Computed values

DD-r²SCANH predicts that a neutral vacancy on the bromine sublattice (site 3 of 4) in MoBr<sub>3</sub> in Pmmn (cell size N<sub>atoms</sub> = 32) has a computed gap between filled and empty levels of 2.296 eV, a net spin moment of the cell of 1 μB and a largest spin moment on one atom of 2.262 μB.
PBEsol predicts that Er substituting for W in tetragonal WO3 in P4/ncc (25% Er) has a computed gap between filled and empty levels of 0.000 eV.
HSE06 predicts that antimony substituting for molybdenum in MoHfO<sub>4</sub> in I4<sub>1</sub>/amd (1 of 4 replaced) has a computed gap between filled and empty levels of 0.822 eV, a net spin moment of the cell of 5 μB and a largest spin moment on one atom of 1.461 μB.
HSE06 gives stannite SnCdCu<sub>2</sub>Te<sub>4</sub> a computed gap between filled and empty levels of 0.771 eV.
r²SCAN+D3(BJ) predicts that Te substituting for In in chalcopyrite CuInSe2 in I-42d (1 in 8) has a computed gap between filled and empty levels of 0.000 eV.
r²SCAN predicts that bromine substituting for iron (site 1 of 2) in orthorhombic FeSi<sub>2</sub> (12.5% Br substitution) has a computed gap between filled and empty levels of 0.000 eV.
PBEsol predicts that a neutral vacancy on the iridium sublattice in IrAsTe in Pmn2<sub>1</sub> (cell size N<sub>atoms</sub> = 24) has a computed gap between filled and empty levels of 0.000 eV.
r²SCAN gives a neutral Te interstitial in Ge4SeTe3 in Cm (24-atom cell) a computed gap between filled and empty levels of 0.000 eV.